Within PBEsol ΔSCF on HSE06 geometries, an O atom (bonded to 1 Si at 1.62 Å, 1 Hf at 2.10 Å and 1 Zr at 2.42 Å; 3.1 Å from the defect's centre; at the interface) at an O vacancy with added 2 H (charge 0; 0.9 Å into the orthorhombic Hf0.5Zr0.5O2 from the interface) in a stack of orthorhombic Hf0.5Zr0.5O2(100) on amorphous SiO2 (remark: atoms' shifts narrowly missed their lab check; one small model of the interface; the alloy is an ordered stand-in) is found to have a core-level O 1s binding-energy shift (relative to the same atom without the defect) of -0.26 eV, an initial-state part of the O 1s shift (relative to the same atom without the defect) of -0.23 eV and a final-state (screening) part of the O 1s shift (relative to the same atom without the defect) of -0.03 eV.

An O atom (neighbours Ga at 1.82 Å (which has 4 O), Ga at 1.87 Å (4 O), Ga at 2.11 Å (6 O)) in amorphous Ga2O3 (defect-free, quenched sample 5) was studied in r2SCAN ΔSCF (remark: not checked against measurements; a learned potential made the glass), where its core-level O 1s binding-energy shift (relative to its element's mean in the defect-free film) equals 0.18 eV.

An O atom (bonded to 1 Ta at 1.99 Å and 2 Hf at 2.11 to 2.34 Å; 2.6 Å from the defect's centre; 1.9 Å into the amorphous HfO2 from the electrode's outer plane) at O on N's site (0.9 Å outside the electrode's outer plane) in a stack of TaN(001)/a-HfO2/TaN(001) (+4.8 O/nm²) was studied in r2SCAN ΔSCF (remark: atoms' shifts narrowly missed their lab check; one small model of the interface; the stack has a lower, rebuilt form; the shift's zero is unsure by a few tenths of an eV), where its core-level O 1s binding-energy shift (relative to the mean line 3 to 5.5 Å from the metal in the amorphous HfO2 without the defect) equals -0.90 eV.

Within HSE06 ΔSCF, an O atom (bonded to 2 Si at 1.60 to 1.62 Å with an angle of 131°; 2.3 Å from the defect's centre; 3.8 Å into the amorphous SiO2 from the interface) at an O vacancy with added 2 F (charge 0; 5.3 Å into the amorphous SiO2 from the interface) in a stack of amorphous InGaZnO4 with an amorphous SiO2 overlayer (model #2) (remark: atoms' shifts narrowly missed their lab check; one small model of the interface) is found to have a core-level O 1s binding-energy shift (relative to the same atom without the defect) of 0.35 eV.

An O atom (bonded to 3 Hf at 2.02 to 2.22 Å; 2.6 Å from the defect's centre; 3.7 Å into the monoclinic HfO2(010) from the electrode's outer plane) at interstitial O (1.9 Å into the monoclinic HfO2(010) from the electrode's outer plane) in a stack of monoclinic HfO2(010) between Pt(111) electrodes was studied in LAK ΔSCF on r2SCAN geometries (remark: atoms' shifts narrowly missed their lab check; one small model of the interface; the shift's zero is unsure by a few tenths of an eV), where its core-level O 1s binding-energy shift (relative to the mean line 3 to 5.5 Å from the metal in the monoclinic HfO2(010) without the defect) equals -0.56 eV.

Within HSE06 ΔSCF, an O atom (bonded to 1 Si at 1.61 Å and 1 Zr at 2.05 Å with an angle of 95°; 2.1 Å from the defect's centre; 2.4 Å into the amorphous SiO2 from the SiO2/ZrO2 interface nearest the channel's upper face) at interstitial H (charge -1; 2.8 Å into the amorphous SiO2 from the Si/SiO2 interface at the channel's upper face) in a stack of film of ZrO2 on SiO2-covered Si(001) (remark: atoms' shifts narrowly missed their lab check; one small model of the interface; atoms move off their sites) is found to have a core-level O 1s binding-energy shift (relative to the same atom without the defect) of -2.25 eV.

An O atom (neighbours Ga at 1.83 Å (which has 3 O), Ga at 1.98 Å (5 O), Ga at 2.07 Å (5 O); 2.87 Å from the defect) at an O vacancy (charge 0; the missing O was bonded to 2 Ga and 1 Zn; nearest metals Ga at 1.5 Å, Ga at 1.6 Å, Zn at 1.6 Å, Zn at 3.7 Å and Ga at 3.8 Å) in amorphous Ga-Zn-O with Ga:Zn = 2:1 was studied in HSE06 ΔSCF on r2SCAN geometries (remark: not checked against measurements; a learned potential made the glass), where its core-level O 1s binding-energy shift (relative to its element's mean in the defect-free film) equals -0.73 eV.

The O atom (of those within 4 Å) whose 1s level changes most at interstitial H (charge -1) in amorphous multicomponent oxide with In, Ga and Zn cations in a mole ratio of 2:1:2 was studied in HSE06 ΔSCF on r2SCAN geometries (remark: not checked against measurements; a learned potential made the glass; without the cell's charged background, about 0.2 eV higher per unit of positive charge; some sites aren't minima in HSE06; some sites include a lasting rearrangement of the glass; most sites probably have a lower form), where its core-level O 1s binding-energy shift (relative to its element's mean in the defect-free film, mean over 28 sites) equals -0.42 eV, its core-level O 1s binding-energy shift (relative to its element's mean in the defect-free film, lowest of 28 sites) equals -0.88 eV, its core-level O 1s binding-energy shift (relative to its element's mean in the defect-free film, highest of 28 sites) equals 0.89 eV, its core-level O 1s binding-energy shift (relative to its element's mean in the defect-free film, mean over the 3 sites where it's bonded to 2 In and 2 Zn) equals -0.44 eV, its core-level O 1s binding-energy shift (relative to its element's mean in the defect-free film, mean over the 4 sites where it's bonded to 3 In) equals -0.69 eV and its core-level O 1s binding-energy shift (relative to its element's mean in the defect-free film, mean over the 5 sites where it's bonded to 1 In, 1 Ga and 1 Zn) equals -0.80 eV.

Within HSE06 ΔSCF on r2SCAN geometries, the O atom (of those within 4 Å) whose 1s level changes most at an O vacancy holding one H (charge +1) in amorphous multicomponent oxide with In, Ga and Zn cations in a mole ratio of 1:3:2 (remark: not checked against measurements; a learned potential made the glass; without the cell's charged background, about 0.2 eV higher per unit of positive charge; some sites include a lasting rearrangement of the glass) is found to have a core-level O 1s binding-energy shift (relative to its element's mean in the defect-free film, mean over the 3 sites where it's bonded to 1 In, 2 Ga and 1 Zn) of 0.46 eV.

Within r2SCAN ΔSCF on HSE06 geometries, an O atom (bonded to 2 Al at 1.78 to 1.83 Å and 1 Ga at 2.17 Å; 2.5 Å from the defect's centre; 0.9 Å into the amorphous Al2O3 from the interface) at an O vacancy (charge 0; 1.0 Å into the amorphous Al2O3 from the interface) in a stack of amorphous Al2O3 on β-Ga2O3(-201) (remark: atoms' shifts narrowly missed their lab check; one small model of the interface; the glass has partly ordered; includes this model's interface dipole) is found to have a core-level O 1s binding-energy shift (relative to the mean line inside the β-Ga2O3 without the defect) of -0.32 eV.

An O atom (bonded to 2 Si at 1.60 Å with an angle of 156°; 3.2 Å from the defect's centre; 4.6 Å into the amorphous SiO2 from the other interface) at an O dangling bond (backed by one Si) with Cl in place of the O (charge 0; 5.5 Å into the amorphous SiO2 from the interface) in a stack of structural model 3 of SiO2 on (001)-oriented Si was studied in PBEsol ΔSCF on HSE06 geometries (remark: atoms' shifts narrowly missed their lab check; one small model of the interface), where its core-level O 1s binding-energy shift (relative to the same atom without the defect) equals -0.38 eV, its initial-state part of the O 1s shift (relative to the same atom without the defect) equals -0.45 eV and its final-state (screening) part of the O 1s shift (relative to the same atom without the defect) equals 0.07 eV.

An O atom (in a molecule with no bond to the surface; bonded to C; accepting 2 H bonds from O) of intact adsorbed benzaldehyde on Si(100)-(2×1), with one OH and one H on each dimer, and every OH on the same side of the row (coverage 0.85 per nm²) was studied in HSE06 ΔSCF on r2SCAN+rVV10 geometries (remark: not checked against measurements; the surface is metastable, as it has a lower form; at best metastable, as a reacted form is lower; less sure, as electrons probably drifted into a level that the hole pulls down), where its core-level O 1s binding-energy shift (relative to O bonded to C in gaseous benzaldehyde) equals -0.20 eV.